Computed values

Task: estimate the ωB97X-D3(BJ) result for the post-reactive complex in the gas-phase abstraction reaction of H atoms with TiF4 to give TiF3 and HF (doublet).
Answer: entropy at 298 K and 1 bar relative to the separated reactants -68.8 J/(mol K), F-H distance (additional bond between the two reactants) 1.37 Å, F-H Mayer bond order (additional bond between the two reactants) 0.25, total Hirshfeld charge on the first reactant's atoms -0.18 e and net spin population on the first reactant's atoms 0.99

Q: What does ωB97X-D3(BJ) give for an intermediate minimum on the potential energy surface for the gas-phase ligand exchange TiF4 + AlI3 → TiF3I + AlFI2 (singlet, with both the old and the new bonds)?
A: The entropy at 298 K and 1 bar relative to the separated reactants is -164.6 J/(mol K), the Ti-I distance (additional bond between the two reactants) is 2.97 Å, the Ti-I Mayer bond order (additional bond between the two reactants) is 0.51 and the total Hirshfeld charge on the first reactant's atoms is -0.21 e.

Task: estimate the ωB97X-D3(BJ) result for the post-reactive complex in the gas-phase abstraction reaction of PtF6 with CH3 to give PtF5 and CH3F (doublet).
Answer: entropy at 298 K and 1 bar relative to the separated reactants -113.8 J/(mol K), total Hirshfeld charge on the first reactant's atoms -0.27 e and net spin population on the first reactant's atoms 1.00

Task: estimate the ωB97X-D3(BJ) result for the pre-reactive complex in the gas-phase reaction of Al(CH3)3 with Si(NH2)(OSiH3)3 to give Al(CH3)2(NH2) and Si(CH3)(OSiH3)3 (singlet; second reactant: a molecular model of an amino group on oxide; surface modeled: silicon oxynitride).
Answer: entropy at 298 K and 1 bar relative to the separated reactants -197.4 J/(mol K) and total Hirshfeld charge on the first reactant's atoms -0.26 e

Q: What does ωB97X-D3(BJ) give for the entrance-channel complex of the gas-phase WOF4 + AlCl3 → WOClF3 + AlCl2F exchange reaction (singlet)?
A: The entropy at 298 K and 1 bar relative to the separated reactants is -168.3 J/(mol K), the O-Al distance (additional bond between the two reactants) is 1.82 Å, the O-Al Mayer bond order (additional bond between the two reactants) is 0.71 and the total Hirshfeld charge on the first reactant's atoms is 0.00 e.

Task: estimate the ωB97X-D3(BJ) result for the reactant complex of the gas-phase reaction Al(CH3)3 + Si(OCH3)(OSiH3)3 → Al(CH3O)(CH3)2 + Si(CH3)(OSiH3)3 (singlet; second reactant: a molecular model of a methoxy group; surface modeled: silica).
Answer: entropy at 298 K and 1 bar relative to the separated reactants -211.9 J/(mol K) and total Hirshfeld charge on the first reactant's atoms -0.25 e

Q: What does ωB97X-D3(BJ) give for an intermediate of the gas-phase ligand exchange Al(CH3)2Cl + AlCl3 → Al(CH3)Cl2 + Al(CH3)Cl2 (singlet, with both the old and the new bonds)?
A: The entropy at 298 K and 1 bar relative to the separated reactants is -180.6 J/(mol K), the Al-Al distance (additional bond between the two reactants) is 2.75 Å, the Al-Al Mayer bond order (additional bond between the two reactants) is 0.16 and the total Hirshfeld charge on the first reactant's atoms is 0.06 e.

Q: What does ωB97X-D3(BJ) give for an intermediate of the gas-phase oxidative addition Ru(chd)(CO)2 + H2 → RuH2(chd)(CO)2 (singlet, with both the old and the new bonds; chd: 1,3-cyclohexadiene)?
A: The entropy at 298 K and 1 bar relative to the separated reactants is -122.6 J/(mol K) and the total Hirshfeld charge on the first reactant's atoms is -0.01 e.